Simulation summary

gas-phase ion-pair formation e⁻ + SiMe3Br → SiMe3⁺ + Br⁻ + e⁻; r²SCAN-D4//ωB97X-D3(BJ) (remark: not checked against measurements); thermochemical threshold energy at 0 K: 7.22 eV
hydrogenated amorphous silicon carbonitride (SiCN:H) with 39% H (modelled as Si36N22C28H54), reaction Si-C + H2S → Si-SH + H-C of one molecule with one Si-C bond, at one 1.84 Å bond picked as typical, with the attacked Si bonded to 2 N and 2 C, and the leaving C to 2 H and 2 Si at angles of 106°, 113° and 114° to the bond; rev-vdW-DF2 on r²SCAN+rVV10 geometries (remark: not checked against measurements; the glass is a bond-switching model); energy of the molecule beside the bond before it reacts (relative to the free gas and the empty glass): 0.73 eV
restructured clean β-Ga2O3(010) after O-to-Cl exchange of 7.3 O nm⁻² at 2 Cl per O removed, removal of one surface atom as GaCl3(g), periodic surface cell, 1.37 nm² in area; r²SCAN+rVV10 (remark: not checked against measurements; a rebuilt layer, which a real surface needn't reach; an upper bound); removal energy (at the easiest site found, with any ligands taken from the surface): 1.12 eV
neutral Mn atom interacting with a neutral Re atom in vacuum, lowest state identified, spin-unrestricted SCF; scalar-relativistic r²SCAN; expectation value of S² (0.3 Å apart): 6.02; expectation value of S² (0.35 Å apart): 6.01; expectation value of S² (0.4 Å apart): 0.00; expectation value of S² (0.45 Å apart): 2.01; expectation value of S² (0.5 Å apart): 6.01; expectation value of S² (0.6 Å apart): 6.01
amorphous WO3 with 4.1 OH per nm² (a model of tungsten's native oxide), bis(ethylcyclopentadienyl)ruthenium adsorbed on a full inhibitor layer of bis(dimethylamino)dimethylsilane (bound by SiMe2(NMe2)2 + 2 H* → SiC4H13N* + C2H7N; 2.0 per nm²), less one molecule per cell,, 1.46 nm² cell; transition-state theory on r²SCAN+rVV10 (remark: not checked against measurements; one patch of a glass that a learned potential made; with estimated vibrations); Arrhenius activation energy of molecular desorption (250 °C): 0.98 eV; log10 of the prefactor of molecular desorption in s⁻¹ (250 °C): 18.2; log10 of the rate constant of molecular desorption in s⁻¹ (150 °C): 6.6; log10 of the rate constant of molecular desorption in s⁻¹ (250 °C): 8.8; log10 of the rate constant of molecular desorption in s⁻¹ (350 °C): 10.3
Ru2NbAl (Fm-3m), r2SCAN structure; r²SCAN + Boltzmann transport with a constant mean free path (remark: this method missed its lab check; its Fermi surface is small, so slight doping could change this greatly; it has a gap, or nearly one, in some functional, so may be no metal; the bands' parts of the mean Hall coefficient nearly cancel, so unequal scattering could change even its sign); ordinary weak-field Hall coefficient at 295 K (negative if electron-like): -18.4 ×10⁻¹⁰ m³/C
reaction HCO* → CH* + O* on Ru/Si-terminated CsCl-type RuSi(110); r²SCAN+rVV10//rev-vdW-DF2 (remark: not checked against measurements); reaction energy (each species adsorbed separately): -0.56 eV
low-density amorphous InGaZnO4 (4.75 g/cm³), O atom (neighbours Ga at 1.91 Å (which has 4 O), Zn at 2.04 Å (4 O), In at 2.19 Å (5 O), In at 2.40 Å (4 O); 2.81 Å from the defect) at interstitial H (charge -1; as H on metal; nearest metals In at 1.8 Å, Ga at 2.7 Å, Zn at 2.8 Å, Ga at 3.1 Å and In at 3.3 Å); HSE06 on r²SCAN geometries (remark: such values missed their lab check; a learned potential made the glass; usually not the lowest form at this charge); quadrupole coupling C_Q of ¹⁷O: -2.95 MHz; field-gradient asymmetry η: 0.70
silver impurity at the CSL Σ5 (210)[001] symmetric tilt boundary in fcc iridium, area per solute atom of 0.83 nm²; r2SCAN (remark: not checked against measurements; the fracture surfaces are metastable); free-surface segregation energy from a substitutional site in bulk Ir (negative if bound) (solute at its most stable site on either fracture surface): -2.42 eV
gaseous TaH2⁺, triplet, cation of: tantalum dihydride; B2GP-PLYP-D3(BJ)//ωB97X-D3(BJ) (remark: the singlet is spin-contaminated, so the true gap is probably about twice this); electronic energy of the singlet relative to the triplet: 0.21 eV
GeAsSe (Pnna, No. 52), point defect Cl_{Se}; HSE06; distance from the Cl atom to its nearest neighbour, Ge (charge +1): 2.33 Å; displacement of the Cl atom from the lattice site (charge +1): 0.28 Å; distance from the Cl atom to its nearest neighbour, Ge (charge 0): 2.28 Å; displacement of the Cl atom from the lattice site (charge 0): 0.47 Å; distance from the Cl atom to its nearest neighbour, Ge (charge -1): 2.19 Å; displacement of the Cl atom from the lattice site (charge -1): 0.15 Å
the reaction 49/6 NiAl(s) + Ni(tmeda)Cl2(g) → 11/6 Ni5Al3(s) + 2 AlN(s) + 2 C(s) + 1/3 [AlCl3]2(g) + 4 CH4(g), tmeda: tetramethylethylenediamine; optB88-vdW//rev-vdW-DF2 (remark: this method missed its lab check, putting depositions too far uphill); electronic reaction energy: -8.33 eV; reaction free energy with each gas at 1 bar (200 °C): -10.82 eV; reaction free energy with each gas at 1 bar (300 °C): -11.25 eV; reaction free energy with each gas at 1 bar (400 °C): -11.67 eV
HF on fully dehydroxylated α-quartz SiO2(0001), closed by siloxane bridges, molecular adsorption, coverage 0.70 nm⁻²; RPBE-D3//r²SCAN+rVV10 (remark: not checked against measurements); adsorption energy (negative if bound): -0.22 eV
amorphous MoO3 with an OH density of 4.1 nm⁻², as a model of native Mo oxide, reaction [C6H5N]H* + MoO2Cl2 → [C6H5N]MoO2Cl* + HCl at a full inhibitor layer of aniline (bound by aniline + OH* → C6H6N* + H2O; 2.7 per nm²), less one molecule per cell,, at a gas pressure of 10 Pa, in a 1.46 nm² simulation cell; transition-state theory on optB88-vdW//r²SCAN+rVV10 (remark: not checked against measurements; a structure isn't fully relaxed; from a constrained structure, not a true saddle; one patch of a glass that a learned potential made; with estimated vibrations); log10 of the rate constant of the reaction from the adsorbed state in s⁻¹ (400 °C): 0.8
amorphous multicomponent oxide with In, Ga and Zn cations in a mole ratio of 5:1:3, In atom (bonded to 6 O; 3.51 Å from the defect) at an O vacancy holding one H (charge +1; as H on metal; the missing O was bonded to 3 In and 1 Zn; nearest metals In at 2.0 Å, In at 2.2 Å, Zn at 2.2 Å, In at 2.7 Å and In at 3.5 Å); r2SCAN (remark: such values missed their lab check, which had only other elements; a learned potential made the glass); quadrupole coupling C_Q of ¹¹⁵In: -231 MHz; field-gradient asymmetry η: 0.63
neutral Br atom interacting with a neutral Nb atom in vacuum, lowest-lying state found, central collision (b = 0), energy in the centre-of-mass frame; scalar-relativistic Hartree-Fock (remark: not checked against measurements); distance of closest approach (at 1 eV): 1.958 Å; distance of closest approach (at 3 eV): 1.872 Å; distance of closest approach (at 10 eV): 1.690 Å; distance of closest approach (at 30 eV): 1.452 Å; distance of closest approach (at 100 eV): 1.156 Å; distance of closest approach (at 300 eV): 0.886 Å